Calculated properties

According to r2SCAN with HSE06 band edges, TiSi2 on Si(001) (remark: this method failed its lab check) has an electron Schottky barrier of 0.45 eV and a hole Schottky barrier of 0.67 eV. When TiSi2 on Si is measured, the Schottky barrier for electrons is 0.6 eV ((100) face, n-type Si, I-V) and the Schottky barrier for holes is 0.49 eV (p-type Si).
At the r2SCAN with HSE06 band edges level, IrO2 on AlP(001) (remark: this method failed a lab check: a barrier's change between two contacts on one III–V crystal; this method failed a lab check: a barrier's change between two nitrides or other such compounds on Si or Ge) shows an electron Schottky barrier of 1.35 eV and a hole Schottky barrier of 0.90 eV.
At the r2SCAN with HSE06 band edges level, PtSn4 on Ga2AsP(110) (remark: this method failed its lab check) shows an electron Schottky barrier of 1.28 eV and a hole Schottky barrier of 0.52 eV.
At the r2SCAN with HSE06 band edges level, VB2 on AlN(0001) (remark: this method failed its lab check) shows an electron Schottky barrier of 2.85 eV and a hole Schottky barrier of 2.76 eV.
According to r2SCAN with HSE06 band edges, NbPtSi on Ga2AsSb(110) (remark: this method failed its lab check) has an electron Schottky barrier of -0.07 eV and a hole Schottky barrier of 0.49 eV.
At the r2SCAN with HSE06 band edges level, Sc5Si3 on Si(111), with interfacial Ca (remark: this method failed its lab check) shows an electron Schottky barrier of 0.19 eV and a hole Schottky barrier of 0.93 eV.
At the r2SCAN+rVV10 with HSE06 band edges level, TaN(10-10) (P-62m)/B(10-11) (R-3m) (remark: this method failed a lab check: a barrier's change between two metals on one substrate) shows an electron Schottky barrier of 1.50 eV and a hole Schottky barrier of 0.55 eV.
At the r2SCAN with HSE06 band edges level, Zr2Ni on Ge(100) (remark: this method failed its lab check) shows an electron Schottky barrier of 0.44 eV and a hole Schottky barrier of 0.21 eV.
At the r2SCAN with HSE06 band edges level, Hf5Sn3 on 3C-SiC(100) (remark: this method failed its lab check) shows an electron Schottky barrier of 0.45 eV and a hole Schottky barrier of 1.77 eV.
According to r2SCAN+rVV10 with HSE06 band edges, monolayer arsenene on a Sb(01-12) electrode (remark: this method failed a lab check: a barrier's change between two contacts, against spectra) has an electron Schottky barrier of 0.699 eV and a hole Schottky barrier of 1.405 eV.
At the r2SCAN with HSE06 band edges level, Ni2Si on Si(110), with interfacial Y (remark: this method failed its lab check) shows an electron Schottky barrier of 0.39 eV and a hole Schottky barrier of 0.73 eV.
According to r2SCAN+rVV10 with HSE06 band edges, a Pt(001) coating on rock salt-type SrO(001) has an electron Schottky barrier of 2.98 eV.
According to r2SCAN with HSE06 band edges, Ti2Pd on AlGaAs2(110) (remark: this method failed its lab check) has an electron Schottky barrier of 0.79 eV and a hole Schottky barrier of 0.95 eV.
According to r2SCAN+rVV10 with HSE06 band edges, LaCd(100) (Pm-3m)/ZrO2(001) (P42/nmc) (remark: this method failed a lab check: a barrier's change between two metals on one substrate) has an electron Schottky barrier of 0.67 eV and a hole Schottky barrier of 5.02 eV.
According to r2SCAN+rVV10 with HSE06 band edges, a TiN(001) coating on Sr-ended orthorhombic perovskite-type SrZrO3(101) has an electron Schottky barrier of 0.49 eV.
According to r2SCAN with HSE06 band edges, Ni2In3 on ZnTe(110) (remark: this method failed its lab check) has an electron Schottky barrier of 1.10 eV and a hole Schottky barrier of 0.86 eV.